Calculated properties

CO2 (P6_222, no. 180) | rev-vdW-DF2 | calculated smallest direct gap 6.224 eV
Hf2SnS5Se (P3m1), -1.5% biaxial strain in the (0001) plane | DFT-LDA | calculated smallest direct gap 1.187 eV
Al7Sb5As2 (R3m, no. 160), ε_biax = +2% in the (0001) plane | HSE | calculated smallest direct gap 1.018 eV
HfPtS4 (P-3m1) | DFT-LDA | calculated smallest direct gap 1.203 eV
C24H16S2 (P2_1, no. 4) | B3LYP | calculated smallest direct gap 2.967 eV
Ga2ClBr5 (Pm) | r2SCAN+D3(BJ) | calculated smallest direct gap 3.788 eV
Ti2N2S (Cmc2_1, no. 36) | HSE | calculated smallest direct gap 2.254 eV
antifluorite Rb2O, at 2 GPa | GW (G₀W₀@HSE06) | calculated smallest direct gap 4.327 eV
Rb2Hg3Pb2S8 (P-1, no. 2) | DSH | calculated smallest direct gap 2.440 eV
WOF4 (C2/c, no. 15), constrained to the ReOF4 lattice | HISS | calculated smallest direct gap 7.060 eV
LiCN (Pnma, no. 62) | HSE | calculated smallest direct gap 7.406 eV
PbLaAgS2Se (Cmcm, no. 63) | revPBE0 | calculated smallest direct gap 3.183 eV
BiF3 (P6_3/mmc, no. 194) | HSE03 | calculated smallest direct gap 6.529 eV | hole mass (harmonic mean over directions) 1.603 m_e | median energy of the optical transitions 8.952 eV
Fr4AuBr3 (Cmmm) | HSE | calculated smallest direct gap 3.849 eV | median energy of the optical transitions 9.162 eV
Nb2O5 (P-1), at 16 GPa | GW (G₀W₀@HSE06) | calculated smallest direct gap 3.831 eV [observed: Nb2O5 (orthorhombic, Pbam) at ambient pressure: band gap 3.5 eV]
Mg2NaAlSe4 (I-42m, no. 121) | PBE0 | calculated smallest direct gap 4.211 eV
In4GaP3As2 (Imm2, no. 44) | HSE | calculated smallest direct gap 1.038 eV
AgGaP2Se6 (P-31c, no. 163), ε_biax = -1% in the (0001) plane | HSE06+D3 | calculated smallest direct gap 1.585 eV [observed: unstrained AgGaP2Se6 (α, orthorhombic, Pbca): band gap 2.6 eV]
Ba3GeTe4 (P4/mmm) | WC | calculated smallest direct gap 1.194 eV
Cu2B2S3Se (Pc) | AM05+U | calculated smallest direct gap 1.709 eV
C28H24N2O4S4 (P-1), at 2 GPa | HSE06+D3(BJ) | calculated smallest direct gap 1.861 eV
Zr3Pt2NiGe3 (P3m1, no. 156), constrained to the Ti3Pt2NiGe3 lattice | HSE | calculated smallest direct gap 1.886 eV | hole mass (harmonic mean over directions) 0.512 m_e
PbGeTeO6 (P312, no. 149) | GGA-PBEsol | calculated smallest direct gap 2.324 eV
C8H10P2 (P21/c), at 1 GPa | rVV10 | calculated smallest direct gap 3.107 eV